Q: What does PBEsol give for the (010) surface of Nb2W2Mo [Fmm2] (6.8 Å film)?
A: The vacuum work function is 4.79 eV.